Simulation summary

At the r²SCAN+rVV10 level, the reaction Si4H10(g) → Si2H5* + Si2H5* (dissociative adsorption; the two halves go to facing atoms of two dimer rows) at whichever two nearby dimer atoms give the lowest path (bare Si and bare Si) on clean silicon (001) surface with a 2×1 reconstruction (2.36 nm² cell) (remark: a state with two lone dangling bonds may have a lower, spin-polarized form) shows a ΔZPE of reaction (separated reactants → product) of 0.03 eV.